DFT results

crystal & symmetry & functional & elastic shear modulus [GPa] & Young's modulus [GPa] \\
\hline
S3 Sb8 & R-3m, rhombohedral & r2SCAN+rVV10 & 23 & 57 \\
Ag3 La2 Na1 Te8 & P4mm, tetragonal & r2SCAN+rVV10 & 14 & 36 \\
Be35CoSe36 & P1 & r2SCAN & 38 & 92 \\
Cr3(PO4)2 & P21/c & r2SCAN+U & 46 & 120 \\
Pt6ZnSb & Fm-3m & PBEsol & 66 & 180 \\
C6H4O4N2 & P-1, triclinic & r2SCAN+rVV10 & 14 & 35 \\
P1 Ru1 S1 & P21/c, monoclinic & r2SCAN & 129 & 315 \\
Co3 Fe1 Ga4 & P4/mmm, tetragonal & r2SCAN & 85 & 216 \\
FeRh3Sb8 & P2/m & r2SCAN & 54 & 137 \\
B1 Ni6 Zn2 & Fm-3m, cubic & PBEsol & 64 & 172 \\
As1 Nb1 & P-6m2, hexagonal & r2SCAN & 104 & 259 \\
Al1 N1 Pr3 & Pm-3m, cubic & r2SCAN & 55 & 133 \\
Dy5 Mo2 O12 & C2/m, monoclinic & r2SCAN & 80 & 209 \\
Bi1 Li1 Sr1 & Pnma, orthorhombic & r2SCAN & 25 & 59 \\
Ni4Cu5 & I4/mmm & r2SCAN & 73 & 193 \\
Ca3 Sn3 Zn2 & Cmcm, orthorhombic & r2SCAN & 31 & 77 \\
α-Li3BN2 & - & r2SCAN & 52 & 126 \\
naldrettite (Pd2Sb) & - & LDA & 48 & 132 \\
double perovskite Sm2NiMnO6 & - & r2SCAN & 87 & 225 \\
Pd6 S1 & P-31c, trigonal & r2SCAN & 32 & 89 \\
CuAl2-type Ta2Ni & - & r2SCAN & 99 & 261 \\
Cd1 F6 Si1 & R-3, rhombohedral & r2SCAN & 24 & 55 \\
In16 Nb15 O48 Os1 & R3, rhombohedral & r2SCAN+rVV10 & 24 & 62 \\
In2Ge2O7 & Fd-3m & r2SCAN+rVV10 & 101 & 265 \\